The (20-1) surface of Ni8In3GaN2 [P21/m] (no spin) was studied in r2SCAN, where its work function equals 4.31 eV.
The (110) face of MgNi$_{2}$Ge [Pnma, orthorhombic] (no spin) was studied in r2SCAN, where its work function equals 4.38 eV.